According to r2SCAN with HSE06 band edges, a Zr interstitial in m-zirconia (under the most favorable growth conditions for the defect) (remark: further charges may be stable) has a formation energy at the VBM for charge state +4 of -10.16 eV, a formation energy at the VBM for charge state +3 of -7.35 eV, a formation energy at the VBM for charge state +2 of -3.87 eV, a formation energy at the VBM for charge state +1 of 0.06 eV and a formation energy at the VBM for charge state 0 of 4.42 eV.
According to r2SCAN+rVV10, a (110) slab of C8H14N2O9Sr (No. 15) (terminated by a half layer of O, with HN beneath, from the bulk band edges) has a conduction band minimum below the vacuum level of 1.8 eV.
At the DFT (r2SCAN) level, Ti3TaO8 (No. 3) shows an E_hull of 7 meV per atom, a cohesive energy of the solid of 6.97 eV/atom, a mass density of 5.87 g cm⁻³ and an E_form (SOC) of -3.237 eV/atom.
According to DFT (r2SCAN), La3Cu4P4O2 (I4/mmm) has an E_form of -1.6 eV/atom.
At the DD-RSH-CAM level, a vacant O site in CaAl2O(BO3)2 (No. 167) (6a site at (0, 0, 0.25)) (remark: further charges may be stable) shows a (0/+2) charge transition level above the VBM of 4.54 eV and a (0/+2) charge transition level below the CBM of 4.90 eV.
At the r2SCAN+rVV10 level, the (011) surface of Y6RuI10 (P-1) (ending in I over I, I, Y, Y and Y) shows a γ_surf of 0.2 J/m2.
At the r2SCAN+rVV10 level, a (1-10) slab of BaCu2SnSeS3 (No. 1) (Cu-terminated, with SeS beneath, from the bulk band edges) shows a conduction band minimum below the vacuum level of 4.1 eV.
At the r2SCAN+U level, a neutral O vacancy in Sr4Fe4O11 (Cmmm) (site 2c at 0.5 0 0.5, O-rich) shows a formation energy E_f of 1.8 eV.
According to hybrid DFT (HSE06), As2Se2S (No. 166) has a calculated bandgap in the monolayer limit of 1.29 eV.
At the DFT (r2SCAN) level, a (10-11) slab of Ti5Si (No. 155) (Ti-terminated, with Si beneath) shows a vacuum work function of 3.2 eV.
According to r2SCAN+rVV10, a (100) slab of C11H10Cl2CuIN2S2 (No. 2) (Cl-terminated, with H beneath) has an outward shift δz of outer Cl atoms with respect to mid-slab of 0.06 angstrom.
According to r2SCAN+rVV10 with HSE06 band edges, S vacancy in ZnIn2Se2S2 (P1) (site 1a at 0.62 0.09 0.75) has a zero-phonon transition energy for electron capture by the q = +2 defect of 1.30 eV, a lattice relaxation energy for electron capture by the +2 charge state of 1.19 eV, an average vibrational quantum for electron capture by a centre of charge +2 of 12 meV, a Huang–Rhys factor (lower bound) for electron capture in the +2 charge state of 102.7 and a classical electron capture barrier for charge state +2 of 0.00 eV.